Computed values

TM run on B₂CNiRhY (I-4m2), (100) surface plane, 5.4 Å thick film finished: D(E) averaged from about 0.2 eV below to about 0.2 eV above EF = 0.427 states/eV per atom
r²SCAN run on TiVCrMn intermetallic (P4mm), (110) surface plane, 6.1 Å thick film (remark: doubtful: the cells may be in different spin or electronic states, so their differences needn't come from the stated change) finished: D(E) averaged from about 0.2 eV below to about 0.2 eV above EF = 0.809 states/eV per atom
r²SCAN run on Rh2In5 (C2/m), (100) surface, 13.2 Å film finished: D(E) averaged from about 0.2 eV below to about 0.2 eV above EF = 0.429 states/eV per atom
BEEF-vdW run on CoCuInBi intermetallic (Pmc2₁) finished: D(E) averaged from about 0.2 eV below to about 0.2 eV above EF = 0.714 states/eV per atom
r²SCAN run on Y₃PdZn₃Ge₂ (yttrium palladium zinc germanide) (P-62m), (10-10) surface plane, 5.9 Å thick film finished: D(E) averaged from about 0.2 eV below to about 0.2 eV above EF = 0.570 states/eV per atom
SCAN+rVV10 run on Ba4SnP (P4/mmm), (101) surface, 18.2 Å film finished: D(E) averaged from about 0.2 eV below to about 0.2 eV above EF = 0.587 states/eV per atom
HSE run on La4Ag2O (I4/mmm), (001) surface, 15.1 Å film finished: D(E) averaged from about 0.2 eV below to about 0.2 eV above EF = 0.613 states/eV per atom
HSE run on MgCoGe (magnesium cobalt germanide) (P4/nmm) finished: D(E) averaged from about 0.2 eV below to about 0.2 eV above EF = 0.299 states/eV per atom